Formula	Space group	System	Method	Remark	Result
amorphous ternary oxide containing indium and gallium in a mole ratio of 1 to 1	-	H atom (neighbours Ga at 1.76 Å (which has 4 O), In at 1.98 Å (4 O); nearest O at 2.47 and 2.53 Å) at interstitial H (charge -1; as H on metal; nearest metals Ga at 1.8 Å, In at 2.0 Å, In at 2.7 Å, In at 3.1 Å and In at 3.4 Å)	r2SCAN	such values missed their lab check, which had only other elements; a learned potential made the glass; usually not the lowest form at this charge; includes a lasting rearrangement of the glass	²H quadrupole coupling C_Q (eQV_zz/h) 0.066 MHz; electric field gradient asymmetry parameter 0.05
a-In–Ga–Zn–O with cation ratio In:Ga:Zn = 3:1:1	-	O atom (bonded to 2 In, 1 Ga and 1 Zn; 3.55 Å from the defect) at an O vacancy (charge +2; the missing O was bonded to 2 In, 1 Ga and 1 Zn; nearest metals Zn at 2.1 Å, In at 2.4 Å, Ga at 2.5 Å, In at 2.7 Å and Zn at 3.3 Å)	HSE06 on r2SCAN geometries	such values missed their lab check; a learned potential made the glass; includes a lasting rearrangement of the glass	¹⁷O QCC (C_Q) -1.84 MHz
the reaction AlH2(N(CH3)2)* → AlH2* + N(CH3)2* on Al/Ni-terminated NiAl(110)	-	-	optB88-vdW//rev-vdW-DF2	the same calculation in rev-vdW-DF2 missed its lab check	forward barrier E$_{a}$,fwd, referenced to the adsorbed reactant 1.09 eV; transition-state energy relative to the gas-phase reactant -1.26 eV
cyclo[CCHCH(O)CHCHCH]* + * → cyclo[CCCH(O)CHCHCH]* + H* over Ru(10$\bar{1}$5)	-	-	optB88-vdW//rev-vdW-DF2	the same calculation in rev-vdW-DF2 missed its lab check	forward barrier E$_{a}$,fwd, referenced to the adsorbed reactant 0.35 eV
reactant complex (RC) of NH$_{3}$(g) + cyclo[OSiH$_{2}$OSiH$_{2}$](g) → NH$_{2}$SiH$_{2}$OSiH$_{2}$OH(g)	-	singlet; second reactant: a molecular model of a siloxane ring of two Si; surface modeled: silica	ωB97X-D3(BJ)	-	S − ΣS(free reactants) at 298 K, 1 bar -129.5 J/(mol K); net Hirshfeld charge on the first reactant moiety 0.29 e
the gas-phase dissociation MoI5⁺ (rearranged) → MoI4 + I⁺	-	-	ωB97M-V//ωB97X-D3(BJ)	not checked against measurements; includes a large, rough spin-orbit shift; a ground state's spin is unsure	ΔE of dissociation at 0 K 2.54 eV
otherwise H-covered 4H-SiC(0001)	-	reaction C2H4(g) → C2H4* (addition to dangling bonds; one C atom bonds to each site) at two neighbouring top atoms (bare Si and bare Si), surface supercell of 0.98 nm²	r2SCAN+rVV10	not checked against measurements; its electronic state is in doubt	energy of reaction, from isolated reactants to product -3.88 eV
reaction 7/3 Al(CH3CH(CH2)CH3)3(g) + 1/3 [CuI]3(g) → CuAl2(s) + 1/3 AlI3(g) + 7 CH3C(CH2)CH3(g) + 7/2 H2(g)	-	-	RPBE//rev-vdW-DF2	this method missed its lab check, putting depositions too far uphill	ΔE$_{el}$ for the reaction 2.21 eV; Gibbs reaction energy at 200 °C, all gases at 1 bar each -4.46 eV; Gibbs reaction energy at 300 °C, all gases at 1 bar each -5.64 eV; Gibbs reaction energy at 400 °C, all gases at 1 bar each -6.83 eV
GaP	F-43m	Sb on P's site at the antiphase boundary on (110), after sliding sideways from the ideal structure, charge 0	r2SCAN (VASP)	not checked against measurements; the reference site may not be converged	segregation energy at the site closest to the fault plane (negative = bound) -0.201 eV
amorphous InGaZnO4 of low density (4.75 g/cm³)	-	Ga atom (bonded to 4 O; 2.86 Å from the defect) at interstitial H (charge -1; as a hydroxyl; nearest metals Ga at 2.5 Å, Zn at 2.5 Å, Ga at 2.9 Å, Zn at 2.9 Å and Zn at 3.2 Å)	r2SCAN	such values missed their lab check; a learned potential made the glass; metals trap two of the electrons, and in HSE06 such forms are almost never as stable as charge +1; includes a lasting rearrangement of the glass	⁷¹Ga C_Q 17.5 MHz; electric field gradient asymmetry parameter 0.89
Σ13[001](510) symmetrical tilt grain boundary in FCC aluminum	-	-	RPBE	the same calculation in r2SCAN missed its lab check	grain boundary energy per unit area 0.501 J/m²
molecular O$_{2}$ at an interstitial site in a-In-Zn-O (In:Zn atomic ratio 2:1)	-	at a site beside a void where it rests at charge 0 as a triplet O2 molecule, with O bonded to Zn at 2.18 Å, In at 2.62 Å, and O bonded to In at 2.59 Å, Fermi level at the conduction band minimum, against O2 gas	HISS	a learned potential made the glass; not checked against measurements, and a related check on crystals missed; without dispersion; one site in one model; includes a lasting rearrangement of the glass	E$_{f}$ (q = -1) 0.47 eV